1. AgCO2 in P21/c: r2SCAN+rVV10 (remark: without LO-TO splitting) highest zone-center phonon 1651 cm⁻¹
2. silicon pyrophosphate in P6<sub>3</sub>/m: r²SCAN (remark: without LO-TO splitting) highest zone-center phonon 1290 cm⁻¹; vs observed: SiP2O7 (cubic, Pa-3): highest zone-centre phonon 1234 cm⁻¹ (polycrystal, Ag mode, Raman spectroscopy)